First-principles data

With PET-MAD-S 1.6 (machine-learned potential), we obtain for SnSb7 [R-3] a bulk modulus K of 37 GPa. Calculations on Co4Ni4Si3Ge [Pm] with PET-OMat-S (machine-learned potential) yield a bulk modulus K of 200 GPa. In the lab, Ru (P63/mmc) at ambient pressure shows a bulk modulus of 320.8 GPa (300 K). Calculations on ruthenium metal [Fm-3m, no. 225] (pressure: 4 GPa) with DFT-PBEsol yield a bulk modulus K of 362 GPa. With SevenNet-l3i5 (machine-learned potential), we obtain for HZO [P21/m, no. 11] a bulk modulus K of 137 GPa.